According to AM05, BaSrZrTiO6 in Pmm2 (remark: doubtful: it includes the strain energy of another functional's geometry) has an alloy formation enthalpy from the P4mm parent compounds Ba2ZrTiO6 and Sr2ZrTiO6 of 2.995 meV per atom.